HSE06 ΔSCF on r2SCAN+rVV10 geometries gives an F atom (in ClF; bonded to Cl, and to Hf of the surface) of reacted ClF3 (split into ClF2 (on Hf) and F (on Hf)) on amorphous HfO2 with 6.7 F atoms/nm² (coverage 0.84 per nm²) (remark: its lab check passed, but had no case like this; one small patch, and a learned potential made the glass; the surface is metastable, as it has a lower form; other products may be lower; less sure, as electrons probably drifted into a level that the hole pulls down) a F 1s binding energy (referenced to the vacuum level of the adsorbate-free surface, calibrated to one measured line) of 690.95 eV.